Calculated properties

orthorhombic La3Al11 (Immm, no. 71), r2SCAN structure, axes a < b < c | PBEsol + Boltzmann transport with a constant relaxation time (remark: the same calculation in r2SCAN missed its lab check on Hall coefficients for a constant mean free path; the mean Hall coefficient's sign depends on the scattering that is assumed) | ordinary Hall effect (OHE) coefficient in a weak a-axis magnetic field at 295 K (negative for electrons) -3.77 ×10⁻¹⁰ m³/C | normal Hall coefficient at 295 K (low field along b, negative for n-type conduction) 0.095 ×10⁻¹⁰ m³/C | ordinary weak-field Hall coefficient at 295 K with the field along the c axis (negative for electron-like carriers) 0.658 ×10⁻¹⁰ m³/C | direction-averaged ordinary low-field Hall coefficient RH at 295 K (negative for electrons) -1.00 ×10⁻¹⁰ m³/C
Ru–CH3NC(CH2)NCH3 bond cleavage in adsorbed Ru(CH3NC(CH2)NCH3) on Ru(10-11), with both fragments staying adsorbed | rev-vdW-DF2 (remark: this method puts whole depositions too far uphill) | reaction energy E_rxn, non-interacting separate adsorbates -0.17 eV
α-quartz GeO2, Mg substituting for Ge (MgGe) | HSE06 hybrid DFT (remark: this charge state isn't settled) | distance between Mg and its nearest neighbor O in the +4 charge state 2.04 Å | Mg off-site displacement, q = +4 2.43 Å | distance between Mg and its nearest neighbor O in the +3 charge state 1.86 Å | Mg off-site displacement, q = +3 2.28 Å | distance between Mg and its nearest neighbor O in the +1 charge state 1.87 Å | Mg off-site displacement, q = +1 1.67 Å
β-Si3N4, P–O defect pair (PSi–ON), charge -1, spin 1/2, on the N site with 3 Si at a mean 1.73 Å, about C1 symmetry, nucleus: Si with 4 N at 1.73 to 1.76 Å, 2.99 Å from the atom with the most spin | HSE06 hybrid DFT (remark: this charge is never the stable one; the isotropic part lacks core polarization) | ²⁹Si isotropic hyperfine coupling constant -35.3 MHz | ²⁹Si dipolar hyperfine coupling T (A∥ = a_iso + 2T) -1.66 MHz
gaseous Cu(P(CH3)3)Cp, 10 Pa in 100 Pa of N2 | unimolecular rate theory on ωB97M(2)//PBE0-D3(BJ) (remark: the same calculation in ωB97M-V missed its lab check on main-group rates) | log10 of an upper bound on the total one-step unimolecular decomposition rate in s⁻¹ at 100 °C -15.4 | log10 of an upper bound on the total one-step unimolecular decomposition rate in s⁻¹ at 200 °C -8.2 | log10 of an upper bound on the total one-step unimolecular decomposition rate in s⁻¹ at 300 °C -3.5 | log10 of an upper bound on the total one-step unimolecular decomposition rate in s⁻¹ at 400 °C -0.2 | temperature at which the maximum estimate of the total one-step unimolecular dissociation rate reaches 0.01 s⁻¹ 340 °C
Co(Me-amd)2 adsorbed on Al/Co-terminated CoAl(110), Me-amd: N,N'-dimethylacetamidinate | rev-vdW-DF2 (remark: this method missed its lab check on binding energies) | harmonic ΔG_ads at 200 °C, 10 Pa -1.65 eV | harmonic ΔG_ads at 300 °C, 10 Pa -1.23 eV | harmonic ΔG_ads at 400 °C, 10 Pa -0.82 eV
aqueous Y(OH)F(H2O)-OY(OH)2(H2O) + H3PO4 reaction (Y–O cleavage, Y2O3 cluster model), 3 further explicit waters, etchant at 1 mol/L, a path on which the metal first binds the new group | LC-ωPBE-D3(BJ)/SMD//B3LYP-D4 (remark: this method missed its lab check; includes the metal's uptake of water; the metal may hold too few waters; forms with a further bridge, which can be much lower, were left out) | reactant-complex free energy at 25 °C, referenced to the free reactants -119.6 kJ mol⁻¹ | Gibbs free energy of the first transition state (Y-O bond formation) relative to the separated reactants at 25 °C -110.7 kJ mol⁻¹ | G_rel of the 1st intermediate (intact bond, new metal-bound group other than H2O, T = 25 °C, referenced to separated reactants) -150.7 kJ mol⁻¹ | ΔG(separated reactants → transition state 2) for forming the Y–O bond at 25 °C -145.2 kJ mol⁻¹ | Gibbs free energy of the second intermediate (bond intact, new non-water ligand on the metal) relative to the separated reactants at 25 °C -164.8 kJ mol⁻¹ | G_rel of intermediate 3 (bond intact, new non-H2O ligand on metal, zero at separated reactants, 25 °C) -144.1 kJ mol⁻¹
alpha-Al2O3 (R-3c), Mg on Al's site, charge 0, spin 1/2, about C1 symmetry, nucleus: O with 3 Al at 1.81 to 1.93 Å and 1 Mg at 1.94 Å, 2.95 Å from the atom with the most spin | DD-PBE0 on HSE06 geometries | ¹⁷O Fermi contact term -1.66 MHz | anisotropic ¹⁷O hyperfine coupling constant b (A∥ = a + 2b) -3.31 MHz | ¹⁷O CQ 2.51 MHz | spin-up minus spin-down electron count in the atom's Voronoi cell 0.016 electrons
gas-phase dissociation BMe(OH)⁻ → B(OH) + CH3⁻ | ωB97M-V//ωB97X-D3(BJ) (remark: not checked against measurements) | fragmentation energy at 0 K 2.41 eV
amorphous InGaZnO4 (cooled at 3 K/ps), H atom (neighbours In at 2.02 Å (which has 5 O), Ga at 2.13 Å (5 O); nearest O at 2.24 and 2.34 Å) with the most spin in its sphere at interstitial H (charge 0; as H on metal; nearest metals In at 2.0 Å, Ga at 2.1 Å, Ga at 2.7 Å, Ga at 2.7 Å and In at 2.8 Å) | LAK on r2SCAN geometries (remark: a learned potential made the glass; the structure isn't a minimum in HSE06; this form is never the stable one in HSE06) | local s spin magnetization inside the PAW sphere 0.281 electrons
gas-phase formation of Ga(C2H5)F2 and Al(C2H5)2F from GaF3 and Al(C2H5)3 via ligand exchange | ωB97M-V//ωB97X-D3(BJ) (remark: not checked against measurements) | reaction enthalpy ΔHr (298 K) -147.0 kJ mol⁻¹ | free enthalpy of reaction ΔrG at 100 °C and 1 bar -157.2 kJ mol⁻¹ | free enthalpy of reaction ΔrG at 200 °C and 1 bar -159.9 kJ mol⁻¹ | free enthalpy of reaction ΔrG at 300 °C and 1 bar -162.6 kJ mol⁻¹ | free enthalpy of reaction ΔrG at 400 °C and 1 bar -165.2 kJ mol⁻¹
reaction Sc(acac)3(g) + 6 Al(C2H5)3(g) → Al3Sc(s) + 3 Al(C2H5)2(acac)(g) + 12 C2H4(g) + 6 H2(g), acac: acetylacetonate | r2SCAN+rVV10//rev-vdW-DF2 (remark: this method missed its lab check, putting depositions too far uphill) | ZPE-uncorrected reaction energy (electronic energies only) 9.69 eV | reaction free energy at 200 °C with each gas at 1 bar -0.22 eV | reaction free energy at 300 °C with each gas at 1 bar -1.95 eV | reaction free energy at 400 °C with each gas at 1 bar -3.66 eV
gas-phase electron-impact dissociative ionization e + ZnH(CF3) → ZnH⁺ + CF3 + 2e | ωB97M-V//ωB97X-D3(BJ) (remark: not checked against measurements) | thermodynamic threshold (T = 0 K) 11.04 eV
Be-doped polar orthorhombic Hf0.5Zr0.5O2 (Pca2₁) with Be on 6.25% of cation sites and charge-compensating vacancies on 3.12% of O sites, stress-free, one quasi-random Hf15Zr15Be2O62 cell, uniform polarization reversal with oxygen crossing the cation planes, through Pbcm | DFT-LDA (remark: the same calculation in r2SCAN+rVV10 missed its lab check; real films switch at far lower fields) | Ec,int from the path's maximum slope, forward direction 21.7 MV/cm | intrinsic coercive field for backward switching, from the steepest slope of the energy path 23.3 MV/cm
one H sitting in an O vacancy of amorphous In-Ga oxide having In:Ga = 1:1 | DD-PBE0 (remark: a learned potential made the glass; not checked against measurements; leaves out levels buried in the valence band; some of its traps are shallow in r2SCAN, and may ionise in a larger cell) | standard deviation across sites of the occupied Kohn–Sham defect state energy, in the -1 charge state 0.49 eV
alpha-Ti (P63/mmc, no. 194) | RPBE + Boltzmann transport (remark: the lattice has imaginary phonons at 295 K in one or more functionals; the mean free path is too short for Boltzmann transport to be reliable) | phonon-limited electrical resistivity along a at 673 K 111 μΩ·cm | electron-phonon resistivity at 673 K along [001] 110 μΩ·cm | phonon-limited electrical resistivity at 673 K, averaged over directions 111 μΩ·cm
interstitial O in a stack of amorphous Al2O3 sandwiched between TaN(001) electrodes, 1.8 Å from the electrode's outer plane at interface 2, 8.0×10¹³ per cm² | DFT (PBEsol) (remark: one site in one model; not checked against measurements) | defect formation energy for electrons exchanged with the electrode Fermi level, with respect to O2 molecules -5.20 eV
gas-phase dissociative electron attachment e⁻ + ScCl2(OEt) → ScCl2⁻ + OEt | B2GP-PLYP-D3(BJ)//ωB97X-D3(BJ) (remark: not checked against measurements; a structure keeps a stray imaginary mode) | thermodynamic threshold (T = 0 K) 3.68 eV
gas-phase ion-pair formation e⁻ + TeH(OSiMe3) → TeH⁻ + OSiMe3⁺ (rearranged) + e⁻ | PBE0-D3(BJ)//ωB97X-D3(BJ) (remark: not checked against measurements) | thermodynamic threshold (T = 0 K) 6.58 eV
one W atom on free-standing monolayer h-BN with a six-atom hole (one ring) | rev-vdW-DF2 on r2SCAN+rVV10 geometries (remark: the same calculation in r2SCAN+rVV10 missed its lab check) | E_sheet + E_free atom − E_sheet+atom at the most stable site 7.04 eV | relative energy of the deepest site (zero: adatom on pristine sheet) -6.69 eV
tellurium atom replacing selenium in a free-standing 2H-MoSe2 monolayer | r2SCAN+rVV10 (remark: a lower bound, as the guest's own compounds aren't counted; not checked against measurements) | Mo-rich formation energy for charge state q = 0, with tellurium supplied from solid Te -0.28 eV | Se-rich formation energy for charge state q = 0, with tellurium supplied from solid Te 0.75 eV
product complex of the gas-phase silylation Ni(CH2CHCH2)Cp + SiH2Cl2 → Ni(SiHCl2)Cp + CH3CHCH2, singlet | PBE0-D3(BJ)//ωB97X-D3(BJ) (remark: not checked against measurements) | relative enthalpy at 298 K (vs. separated reactants) -98.8 kJ mol⁻¹
amorphous In-Ga-Zn-O (In:Ga:Zn = 3:1:2), O atom (bonded to 2 In and 2 Zn at 1.93 to 2.32 Å), defect-free, quenched sample 5 | r2SCAN meta-GGA (remark: such values missed their lab check; a learned potential made the glass; the sign means little, as η is near 1) | oxygen-17 quadrupolar coupling C_Q 2.65 MHz | EFG asymmetry parameter η 0.97
bare CoSi2(111), ending in a Si-Co-Si trilayer, S atom (bonded to 2 O, and to Co of the surface) of intact adsorbed SO2, coverage 0.91 per nm² | PBEsol ΔSCF on r2SCAN+rVV10 geometries (remark: not checked against measurements) | S 2p3/2 binding energy shift relative to S bonded to 2 O in gas-phase SO2, with the work function of the adsorbate-free surface added -4.44 eV